Simulation summary

When the band of the bend of OH bonded to two Hf (the 3rd highest in wavenumber of 3 such; one mode per cell) at the reacting site after the step OH* + EtSH → SEt* + H2O on hydroxylated monoclinic HfO2(-111), with 2.3 terminal OH and 2.3 bridging OH per nm² (1.3 nm² cell) is calculated with DFT (PBEsol) (remark: such values missed their lab check in r2SCAN+rVV10; the product may have lower forms), the harm. freq. is 772 cm^-1.

When the P(Ge)–Ga(Ge) complex in Ge (at the measured lattice, charge 0, C3v symmetry, local vibrational mode: the 2nd highest of 2) is calculated with DFT (PBEsol), the harmonic wavenumber for a supercell of 64 lattice sites with single-k-point sampling is 336 cm^-1.

We ran r2SCAN+rVV10 on the band of the N-H stretch of hydrogen-bonded NH2 bonded to Hf and Si (one mode per cell) at the reacting site after the step N-HfCl3* + NH3 → N-HfCl2(NH2)* + HCl (earlier: HfCl4 binds at N-H and loses Cl as HCl) on β-Si3N4(0001) with 6.0 NH2 and 6.0 NH per nm² (1.5 nm² cell) (remark: such values missed their lab check in r2SCAN+rVV10; the product may have lower forms) and found that its harm. freq. is 3194 cm^-1 and its harmonic vibrational frequency upon H-to-D isotopic substitution is 2321 cm^-1.

We ran r2SCAN+rVV10 on the band of the Ge-B stretch of BH2 bonded to two Ge (mixed with the skeletal bend at GeH bonded to B, Ge and two Si; the higher in wavenumber of 2 such; one mode per cell) at the reacting site after the step BH3(g) + H* → BH2* + H2(g) (at a surface Ge atom next to Ge) on H-covered Si(001)-2×1 (2.4 nm² cell) (remark: the product may have lower forms) and found that its harm. freq. is 600 cm^-1 and its harmonic vibrational frequency upon H-to-D isotopic substitution is 518 cm^-1.

We ran rev-vdW-DF2 on the band of the bend of SiH bonded to three C (24 modes per cell) on 4H-SiC(0001) slab with one H adsorbed on every first-layer Si atom (cell area 1.0 nm²) and found that its intensity-weighted average harmonic wavenumber is 740 cm^-1.

We ran r2SCAN+rVV10 on the band of the antisymmetric Mo-F stretch of F bonded to Mo (mixed with the bend of OH bonded to two Al; 2 modes per cell) at the reacting site before the step O-H* + O-MoF5* → (O)2MoF4* + HF (earlier: MoF6 binds at O-H and loses F as HF) on hydroxylated alpha-Al₂O₃ (0001) carrying 15.3 × 10¹⁴ bridging OH/cm² (cell area 1.4 nm²) (remark: such values missed their lab check in r2SCAN+rVV10; less sure, as it couples to atoms that were held) and found that its intensity-weighted average harmonic wavenumber is 615 cm^-1.

We ran r2SCAN+rVV10 on a gain peak (mostly the antisymmetric C-H stretch of CH3 bonded to N) in the infrared difference spectrum (after less before, reacting groups only, field normal to the surface, 20 cm-1 line width) of the step O-H* + SiMe3(NMe2) → O-SiMe2(NMe2)* + CH4 on SiO₂ (amorphous, surface OH: 4.1 nm⁻²) (cell area 1.5 nm²) (remark: such values missed their lab check in r2SCAN+rVV10; one small patch, and a learned potential made the glass; noisy force constants; the product may have lower forms) and found that its harm. freq. is 3107 cm^-1.

When the band of the Si-O stretch of OH bonded to Si (mixed with the motion of the slab's own bonds; bend of OH bonded to Si; the higher in wavenumber of 2 such; one mode per cell) on Si0.5Ge0.5(100), with OH on each dimer's Si and H on its Ge, on alternate sides of the row (cell area 1.2 nm²) is calculated with r2SCAN+rVV10 (remark: one random arrangement of the alloy), the harm. freq. is 882 cm^-1.

When Si(Zr) in monoclinic O₂Zr (charge 0, C1 symmetry, local vibrational mode: the highest of 3, mainly a stretch of O-Si) is calculated with RPBE at r2SCAN's lattice (remark: its lab check passed, but had no case like this; the structure may be metastable in r2SCAN), the harm. freq. is 859 cm^-1.